DFT results

DFT-r2SCAN run on low-density amorphous InGaZnO4 (4.75 g/cm³), O atom (bonded to 2 In and 1 Ga; 2.77 Å from the defect) at an O vacancy holding two H (charge 0; as two H on metals; the missing O was bonded to 1 In, 1 Ga and 1 Zn; nearest metals Ga at 2.0 Å, Zn at 2.2 Å, In at 2.2 Å, Ga at 3.0 Å and Zn at 3.7 Å) (remark: not checked against measurements; a learned potential made the glass; with the core hole its sign may differ) finished: initial-state ΔBE(O 1s) vs. the O mean in the defect-free film = -0.07 eV, initial-state O 1s core-level binding energy shift relative to the same atom in the defect-free structure = -0.16 eV
DFT-r2SCAN run on amorphous In-Ga-Zn-O (In:Ga:Zn = 1:3:2), O atom (bonded to 2 Ga and 1 Zn; 2.56 Å from the defect) at an O vacancy holding one H (charge -1; as H on metal; the missing O was bonded to 1 Ga and 3 Zn; nearest metals Ga at 1.6 Å, Zn at 1.6 Å, Ga at 2.0 Å, Ga at 3.2 Å and Ga at 3.3 Å) (remark: not checked against measurements; a learned potential made the glass; it may ionize in a larger cell; metals trap two of the electrons, and in HSE06 such forms are almost never as stable as charge +1; without the cell's charged background, about 0.2 eV higher per unit of positive charge; with the core hole its sign may differ) finished: initial-state ΔBE(O 1s) vs. the O mean in the defect-free film = -0.23 eV, initial-state O 1s core-level binding energy shift relative to the same atom in the defect-free structure = -0.32 eV